Crystal  Space group  Method  Result
NaWO2(PO4)  P21/c  DFT (r2SCAN)  SOC-corrected cohesive energy 5.61 eV/atom
La2Pd4AlSi3  P-4m2  DFT (r2SCAN)  number of electrons in occupied 3p states per Al atom 2.1; centre of gravity of the occupied Al 3p states with respect to the Fermi energy -3.24 eV; number of electrons in occupied 3p states per Si atom 2.9; centre of gravity of the occupied Si 3p states with respect to the Fermi energy -3.14 eV
La2Pd4AgAl3 intermetallic  P-4m2  DFT (r2SCAN)  La 5d partial density of states at the Fermi level per eV per La atom 0.82; La 4f partial density of states at the Fermi level per eV per La atom 0.093; Pd 4d partial density of states at the Fermi level per eV per Pd atom 0.21; Ag 4d partial density of states at the Fermi level per eV per Ag atom 0.057; Al 3p partial density of states at the Fermi level per eV per Al atom 0.65
Rb2KAg3Bi2 intermetallic  R-3m  r2SCAN+rVV10  modulus of the bismuth nuclear quadrupole coupling e²Qq/h 214 MHz; position of the highest-frequency peak in the bismuth NQR spectrum 35.7 MHz
silver cobalt fluoride (Ag4CoF7)  P-1  r2SCAN+U  mean local plus induced spin moment per Co atom 4 μB
YScAl2  P4/mmm  DFT (r2SCAN)  reflectance at a wavelength of 450 nm 56 %; reflectance at a wavelength of 550 nm 62 %; reflectance at a wavelength of 633 nm 60 %; reflectance at a wavelength of 650 nm 59 %
Ca3Zn4Al2 intermetallic  C2/m  DFT (r2SCAN)  Ca 3d partial density of states at the Fermi level per eV per Ca atom 0.47; Zn 3d partial density of states at the Fermi level per eV per Zn atom 0.008; Al 3p partial density of states at the Fermi level per eV per Al atom 0.58
cesium molybdenum oxide (Cs2Mo7O22)  C2/c  hybrid DFT (HSE06)  calculated direct band gap 4.15 eV; calculated energy gap including spin-orbit interaction 4.15 eV